Computed values

- Pb₆Te₃Se₂S (Pmm2): DFT (r2SCAN) formation energy per atom -0.57 eV/atom
- RhNi₂Al₃ (P4/mmm), (101) surface plane, 13.8 Å film: DFT (PBEsol) specific surface energy 2.43 J/m2
- TiCu₂Ge (P4/mmm), neutral Cu vacancy defect, 32-atom cell: HISS average DOS within approximately ±0.4 eV of the Fermi level 0.338 states/eV per atom
- Ga3Al2P4Sb (Cm), Mg substituting for Al (next to 4 P), 1 in 6: hybrid DFT (HSE06) (remark: doubtful: it includes the strain energy of another functional's geometry) substitution energy 0.70 eV
- ScHf₂ZrN₄ (P2/m): DFT-LDA average DOS within approximately ±0.4 eV of the Fermi level 0.289 states/eV per atom
- Au4Cu5Zn (C2/m), (110) surface, 11.2 Å film: BEEF-vdW workfunction 4.88 eV
- HfNAt (Pmmn), sheet, 1 layer: SCAN+rVV10 computed E_g^dir 1.424 eV
- SrLa₇ (Immm), (010) surface plane, 11.4 Å film: DFT (PBEsol) average DOS within approximately ±0.2 eV of the Fermi level 1.530 states/eV per atom